Calculated properties

formula & symmetry & case & method & remark & result \\
\hline
fluorinated bixbyite Y2O3(111), with 3.1 F per nm² & - & ligand transfer F* + SiCl2(CH3)2 → Cl* + SiFCl(CH3)2, which hands Cl to a top Y atom (originally bonded to 3 O and 3 F), 1.94 nm² cell & HSE06-D3(BJ)//r²SCAN+rVV10 & r2SCAN+rVV10 missed its lab check on barriers; the reagent may bind far more strongly at the surface's O & activation barrier (from the adsorbed state) 1.10 eV; overall barrier (largest rise from any state to a later one, desorption included) 1.10 eV \\
substitution step from [CrO$_2$(OH)$_2$] + C$_3$H$_4$O$_4$ to [CrO$_2$(C$_3$H$_3$O$_4$)(OH)] + H$_2$O in water & - & ligand, in any protonation state: malonate & r²SCAN-D4/SMD//B3LYP-D4 with no outer waters & not checked against measurements, and ωB97M-V/SMD's mean absolute error on binding constants is 9.3 log units & log10 of the equilibrium constant at 25 °C -4.7 \\
ordered Hf$_{0.5}$Zr$_{0.5}$O$_2$ & Pc, no. 7 & aluminum incorporated on the zirconium sublattice complexed with silicon incorporated on the hafnium sublattice, polar orthorhombic phase, Hf and Zr in alternate (001) planes, charge -1, C1 symmetry, atom: the defect's Si, with 5 O as neighbours & PBEsol at r²SCAN's lattice & - & single-atom (Einstein) wavenumber (stiffest axis, with all other atoms held, 96-site cell, one k-point) 487 cm-1 \\
the reaction Ir(cod)(Cp)* → Ir(cyclo[CCH2CH2CHCHCH2CH2CH])(Cp)* + H* on Ir(211) precovered with 7.7 NH per nm² & - & 1.82 nm² cell, cod: 1,5-cyclooctadiene & r²SCAN+rVV10//rev-vdW-DF2 & the same calculation in rev-vdW-DF2 missed its lab check on clean surfaces' barriers; any barrier to entering the layer is left out & energy of the transition state relative to the gas-phase reactant -0.42 eV \\
α-cristobalite SiO$_2$(101) bearing 4.9 single silanols per nm² plus 2.5 added HCl per nm² & - & one impact of a neutral 50 eV Ar atom, incident along the normal, on a line that passes 1.64 Å from O 0.3 Å below the top and 1.97 Å from H at the top, slab at 0 K, depths below the host's highest atom, negative above it & r²SCAN molecular dynamics & one trajectory, not a mean & kinetic energy of the projectile (at 0.8 fs) 50.01 eV; kinetic energy of the projectile (at 5 fs) 49.98 eV; kinetic energy of the projectile (at 9.2 fs) 49.92 eV; kinetic energy of the projectile (at 13.4 fs) 49.82 eV; kinetic energy of the projectile (at 17.6 fs) 49.30 eV; kinetic energy of the projectile (at 21.8 fs) 47.33 eV \\
VSi2 & P6222 & interstitial H next to a vacancy of V & DFT-PBEsol & not checked against measurements & formation energy relative to that of H's most stable site (extreme V-rich limit, where a native defect costs no energy) 3.10 eV; formation energy relative to that of H's most stable site (extreme Si-rich limit, where a native defect costs no energy) 0.00 eV; formation energy relative to that of H's most stable site (chemical potentials midway between their two extremes) 1.32 eV \\
the aqueous cleavage of the Si-O bond of Si(OSiH3)(OH)2-OH (a cluster model of SiO2) by F⁻ with NH4⁺ & - & 3 further explicit waters, etchant at 1 mol/L, its parts already together, associative path & ωB97M-V/SMD//B3LYP-D4 & this method missed its lab check & gas-phase electronic part of the Gibbs energy barrier at 25 °C -91.3 kJ/mol; continuum solvation part of the Gibbs energy barrier at 25 °C 79.9 kJ/mol; zero-point part of the Gibbs energy barrier at 25 °C 7.9 kJ/mol; thermal enthalpy part of the Gibbs energy barrier at 25 °C -1.2 kJ/mol; entropic (-TΔS) part of the Gibbs energy barrier at 25 °C 57.3 kJ/mol \\
hydroxylated monoclinic HfO2(-111), with 2.3 terminal OH, 2.3 bridging OH and 2.3 H2O per nm² & - & surface O atom (bonded to 3 Hf, and to Si of the adsorbate; 1.4 Å below the adsorbate-free surface's top heavy atom) beside reacted SiCl4 (split into Cl3Si (on Hf and O) and Cl (with no bond to the surface)), coverage 0.76 per nm² & HSE06 ΔSCF on r²SCAN+rVV10 geometries & its lab check passed, but had no case like this; other products may be lower & core-level O 1s binding energy (from the vacuum level of the adsorbate-free surface, calibrated to one measured line) 535.42 eV; core-level O 1s binding-energy shift (relative to the substrate's own line) 0.70 eV \\
zinc blende BN & - & carbon incorporated on the boron sublattice complexed with carbon incorporated on the boron sublattice, charge +1, spin 1/2, about Cs symmetry, nucleus: N with 1 C at 1.42 Å and 2 B at 1.53 Å, 2.09 Å from the atom with the most spin & DD-PBE0 on HSE06 geometries & - & isotropic ¹⁴N hyperfine coupling a 69.5 MHz; axial ¹⁴N hyperfine coupling b (A∥ = a + 2b) 9.05 MHz; net spin on the atom (in its Voronoi cell) 0.158 electrons \\
periclase (MgO) & - & sodium incorporated on the magnesium sublattice complexed with sodium incorporated on the magnesium sublattice, charge -1, spin 1/2, about C2v symmetry, nucleus: Mg with 6 O at 2.03 to 2.12 Å, 2.05 Å from the atom with the most spin, mean of 2 alike & DFT-HSE06 & HSE06, which gave the structure, may spread the hole too far & quadrupole coupling eQVzz/h of ²⁵Mg -2.64 MHz; field-gradient asymmetry η 0.71; net spin on the atom (in its Voronoi cell) -0.003 electrons; net s spin on the atom (in its PAW sphere) -0.002 electrons; net p spin on the atom (in its PAW sphere) -0.001 electrons; net d spin on the atom (in its PAW sphere) 0.001 electrons \\
reaction Rh(cod)(Cp)* → Rh(Cp)* + cod* on Rh(211) precovered with 7.3 CO per nm² & - & 1.78 nm² cell, cod: 1,5-cyclooctadiene & RPBE//rev-vdW-DF2 & the barrier may be far too high, as the path may not begin at the reactant's lowest pose; DFT didn't follow the whole path & energy of the transition state relative to the gas-phase reactant 3.68 eV \\
reaction Al(N(CH3)2)2(acac)* → Al(N(CH3)2)(acac)* + N(CH3)2* on Al/Cu-terminated η2-CuAl(001) (axes b < c < a) & - & acac: acetylacetonate & harmonic transition-state theory on r²SCAN+rVV10//rev-vdW-DF2 & the same calculation in rev-vdW-DF2 missed its lab check on barriers & log10 of the forward rate constant in s⁻¹ (200 °C) 7.3; log10 of the forward rate constant in s⁻¹ (300 °C) 8.5; log10 of the forward rate constant in s⁻¹ (400 °C) 9.2; log10 of the backward rate constant in s⁻¹ (300 °C, per site at unit coverages) 7.7; log10 of the reaction probability per collision from the gas (300 °C) 0.0 \\
monoclinic O$_2$Zr & P2$_1$/c, no. 14 & calcium incorporated on the zirconium sublattice complexed with an oxygen monovacancy, charge +1, spin 1/2, on the O site with 3 Zr at a mean 2.09 Å, about C1 symmetry, nucleus: Zr with 7 O at 2.03 to 2.27 Å, 2.15 Å from the atom with the most spin & PBEsol on HSE06 geometries & this charge is never the stable one; the isotropic part lacks core polarization & axial ⁹¹Zr hyperfine coupling b (A∥ = a + 2b) 0.09 MHz \\
reaction of Hf(CH$_3$O)$_3$F with CH$_3$OH to form Hf(CH$_3$O)$_4$ and HF in the gas phase & - & - & transition-state theory with Eckart tunneling on PBE0-D3(BJ)//ωB97X-D3(BJ) & the same calculation in ωB97M-V missed its lab check on rates; in ωB97M-V at 300 °C it's limited by the products' separation, so only an upper bound & log10 of the rate constant in cm³ molecule⁻¹ s⁻¹ (100 °C, high-pressure limit) -17.2; log10 of the rate constant in cm³ molecule⁻¹ s⁻¹ (200 °C, high-pressure limit) -15.9; log10 of the rate constant in cm³ molecule⁻¹ s⁻¹ (300 °C, high-pressure limit) -15.2; log10 of the rate constant in cm³ molecule⁻¹ s⁻¹ (400 °C, high-pressure limit) -14.8 \\
MoO$_2$F$_2$* → MoOF$_2$* + O* on Mo(110) precovered with 10.7 Si/nm² & - & 1.12 nm² cell & rev-vdW-DF2 & this method missed its lab check on clean surfaces' barriers; the barrier may be too high, as the path starts above the reactants' lowest state; the clean surface was searched harder than the layer & energy of the transition state less that on the clean surface, both relative to the gas 2.78 eV \\
Si$_3$N$_4$ on polar-face Al$_{0.25}$Ga$_{0.75}$N & - & Ga atom (bonded to 3 N at 1.88 to 1.89 Å; 0.0 Å from the defect's centre; 1.1 Å into the Al0.25Ga0.75N from the interface at the metal face (0001) of Al0.25Ga0.75N) at a Ga dangling bond (backed by three N) (charge +1; 1.1 Å into the Al0.25Ga0.75N from the interface at the metal face (0001) of Al0.25Ga0.75N) in a stack & DFT-HSE06 & one small model of the interface & intrinsic-atomic-orbital (IAO) charge of Ga (ground state) 0.92 e \\
gas-phase reaction between W(CH$_3$)$_6$ and CH$_3$ yielding W(CH$_2$)(CH$_3$)$_5$ and CH$_4$ by abstraction & - & - & r²SCAN-D4//ωB97X-D3(BJ) & the same calculation in ωB97M-V missed its lab check on transition metals' reaction enthalpies; a species has a lower, rearranged form & reaction enthalpy at 298 K -33.9 kJ/mol \\
silicon dangling bond with one oxygen and two silicon neighbors close to the interface of a HfO$_2$/SiO$_2$ bilayer on Si(001) (model 2) & - & 0.5 Å into the Si from interface 1, the upper (001) face of Si against SiO2, total charge 0, reaction: Si• + HCl → Si-Cl + H & RPBE & one path at one site in one model; not checked against measurements & energy of the initial state relative to the neutral dangling bond alone and HCl in the gas 0.31 eV; energy of the transition state relative to the neutral dangling bond alone and HCl in the gas 0.79 eV; energy of the final state relative to the neutral dangling bond alone and HCl in the gas 0.50 eV; reaction energy from separated reactants to separated products 0.34 eV \\
non-crystalline In-Zn oxide of metal composition In:Zn = 1:3 & - & hydroxyl's O at interstitial H (charge -1; with two electrons trapped on metals) & DFT-r2SCAN & such values missed their lab check; a learned potential made the glass; most sites may ionize in a larger cell; most sites include a lasting rearrangement of the glass; most sites are probably less stable than at charge +1 & size of the quadrupole coupling C_Q of ¹⁷O (mean over the 7 sites where it's bonded to 3 Zn) 5.13 MHz \\
bare tetragonal W2N(001), of the β-Mo2N type & - & ordered monolayer of the thiol C8H18S (R-SH → RS* + ½ H2, R = octyl) & r²SCAN+rVV10 on rev-vdW-DF2 geometries & not checked against measurements; the uncoated surface has a lower, rebuilt form; a small difference, which magnifies errors & reaction energy per added molecule (on going from 3.64 to 5.46 per nm², negative if favourable) -3.1 eV \\
In-Ga-Zn oxide (amorphous, 10:1:1 metal atomic ratio) & - & In atom (bonded to 5 O; 2.92 Å from the defect) at interstitial H (charge -1; as H on metal; nearest metals In at 1.8 Å, In at 2.6 Å, In at 2.9 Å, In at 3.0 Å and In at 3.1 Å) & LAK on r²SCAN geometries & such values missed their lab check, which had only other elements; a learned potential made the glass; the structure isn't a minimum in HSE06; usually not the lowest form at this charge; the sign means little, as η is near 1 & quadrupole coupling C_Q of ¹¹⁵In 232 MHz \\
Cl substituted for Sc at the metastable coincidence heterointerface between (111)-oriented Al$_3$Sc and N-terminated (000$\bar{1}$)-oriented wurtzite AlN & - & substituting on the most open Sc site, one solute atom per 1.16 nm², matched at 4:13 surface cells, rotated by 13.9°, AlN strained by 3.2% and 3.2% & DFT-r2SCAN & not checked against measurements; an idealized interface, with no sites tried inside the AlN; the clean interface may be only metastable; the solute relaxes over 1 Å off that site & segregation energy from a substitutional site in bulk Al3Sc (negative if bound) -2.91 eV \\
bare hexagonal La2O3(0001) & - & S atom (bonded to H and C, and to La of the surface) of intact adsorbed EtSH, coverage 0.83 per nm² & PBEsol ΔSCF on r²SCAN+rVV10 geometries & its lab check passed, but had no case like this; at best metastable, as a reacted form is lower; a little less sure, as it converged slowly & core-level S 2p3/2 binding energy (from the vacuum level of the adsorbate-free surface, calibrated to one measured line) 168.50 eV \\
In-Ga-Zn oxide (amorphous, 1:1:2 metal atomic ratio) & - & O atom (of a hydroxyl; neighbours Zn at 1.90 Å (which has 4 O), Zn at 2.03 Å (4 O), Zn at 2.19 Å (4 O); H at 1.001 Å; 1.0 Å from the defect) at interstitial H (charge -1; as a hydroxyl; nearest metals Zn at 2.4 Å, Zn at 2.5 Å, Zn at 2.6 Å, Zn at 2.7 Å and In at 2.8 Å) & LAK on r²SCAN geometries & such values missed their lab check; a learned potential made the glass; it may ionize in a larger cell; metals trap two of the electrons, and in HSE06 such forms are almost never as stable as charge +1; the sign means little, as η is near 1 & quadrupole coupling C_Q of ¹⁷O -4.54 MHz; field-gradient asymmetry η 0.92 \\